[binary-encounter-Bethe (BEB) theory on G0W0 levels//ωB97X-D3(BJ)] gaseous Si(CH2Ph)Cl3, name: (benzyl)trichlorosilane (remark: not checked against measurements): electron collisional ionisation rate coefficient in a Maxwellian plasma with kT_e = 2 eV = 7.3e-16 m³/s, electron collisional ionisation rate coefficient in a Maxwellian plasma with kT_e = 3 eV = 5.9e-15 m³/s, electron collisional ionisation rate coefficient in a Maxwellian plasma with kT_e = 5 eV = 3.9e-14 m³/s, electron collisional ionisation rate coefficient in a Maxwellian plasma with kT_e = 10 eV = 2.1e-13 m³/s
[binary-encounter-Bethe (BEB) theory on G0W0 levels//ωB97X-D3(BJ)] gaseous Si(SiMe3)F3, name: trifluoro(trimethylsilyl)silane (remark: not checked against measurements): electron collisional ionisation rate coefficient in a Maxwellian plasma with kT_e = 2 eV = 2e-16 m³/s, electron collisional ionisation rate coefficient in a Maxwellian plasma with kT_e = 3 eV = 2.1e-15 m³/s, electron collisional ionisation rate coefficient in a Maxwellian plasma with kT_e = 5 eV = 1.7e-14 m³/s, electron collisional ionisation rate coefficient in a Maxwellian plasma with kT_e = 10 eV = 1.1e-13 m³/s
[binary-encounter-Bethe (BEB) theory on G0W0 levels//ωB97X-D3(BJ)] gaseous Ti(NH2)(NMe2)2, name: amidobis(dimethylamido)titanium (remark: not checked against measurements): electron collisional ionisation rate coefficient in a Maxwellian plasma with kT_e = 2 eV = 1.3e-15 m³/s, electron collisional ionisation rate coefficient in a Maxwellian plasma with kT_e = 3 eV = 7.8e-15 m³/s, electron collisional ionisation rate coefficient in a Maxwellian plasma with kT_e = 5 eV = 4.1e-14 m³/s, electron collisional ionisation rate coefficient in a Maxwellian plasma with kT_e = 10 eV = 1.9e-13 m³/s
[binary-encounter-Bethe (BEB) theory on G0W0 levels//ωB97X-D3(BJ)] gaseous RhH(PF3), name: hydrido(trifluorophosphine)rhodium (remark: not checked against measurements): electron collisional ionisation rate coefficient in a Maxwellian plasma with kT_e = 2 eV = 6.7e-16 m³/s, electron collisional ionisation rate coefficient in a Maxwellian plasma with kT_e = 3 eV = 4.1e-15 m³/s, electron collisional ionisation rate coefficient in a Maxwellian plasma with kT_e = 5 eV = 2.1e-14 m³/s, electron collisional ionisation rate coefficient in a Maxwellian plasma with kT_e = 10 eV = 9.6e-14 m³/s
[binary-encounter-Bethe (BEB) theory on G0W0 levels//ωB97X-D3(BJ)] gaseous TaF, name: tantalum monofluoride (remark: not checked against measurements): electron collisional ionisation rate coefficient in a Maxwellian plasma with kT_e = 2 eV = 1.3e-15 m³/s, electron collisional ionisation rate coefficient in a Maxwellian plasma with kT_e = 3 eV = 6.2e-15 m³/s, electron collisional ionisation rate coefficient in a Maxwellian plasma with kT_e = 5 eV = 2.4e-14 m³/s, electron collisional ionisation rate coefficient in a Maxwellian plasma with kT_e = 10 eV = 8.2e-14 m³/s
[binary-encounter-Bethe (BEB) theory on G0W0 levels//ωB97X-D3(BJ)] gaseous ClCO, name: chloroformyl radical (remark: not checked against measurements): electron collisional ionisation rate coefficient in a Maxwellian plasma with kT_e = 2 eV = 8e-17 m³/s, electron collisional ionisation rate coefficient in a Maxwellian plasma with kT_e = 3 eV = 8e-16 m³/s, electron collisional ionisation rate coefficient in a Maxwellian plasma with kT_e = 5 eV = 6.2e-15 m³/s, electron collisional ionisation rate coefficient in a Maxwellian plasma with kT_e = 10 eV = 3.7e-14 m³/s
[binary-encounter-Bethe (BEB) theory on G0W0 levels//ωB97X-D3(BJ)] gaseous PtOF, name: fluorooxoplatinum (remark: not checked against measurements; a ground state's spin is unsure): electron collisional ionisation rate coefficient in a Maxwellian plasma with kT_e = 2 eV = 1.1e-16 m³/s, electron collisional ionisation rate coefficient in a Maxwellian plasma with kT_e = 3 eV = 1.1e-15 m³/s, electron collisional ionisation rate coefficient in a Maxwellian plasma with kT_e = 5 eV = 8.8e-15 m³/s, electron collisional ionisation rate coefficient in a Maxwellian plasma with kT_e = 10 eV = 5.1e-14 m³/s
[binary-encounter-Bethe (BEB) theory on G0W0 levels//ωB97X-D3(BJ)] gaseous SnO, name: tin monoxide (remark: not checked against measurements): electron collisional ionisation rate coefficient in a Maxwellian plasma with kT_e = 2 eV = 2.8e-16 m³/s, electron collisional ionisation rate coefficient in a Maxwellian plasma with kT_e = 3 eV = 2e-15 m³/s, electron collisional ionisation rate coefficient in a Maxwellian plasma with kT_e = 5 eV = 1.1e-14 m³/s, electron collisional ionisation rate coefficient in a Maxwellian plasma with kT_e = 10 eV = 5.1e-14 m³/s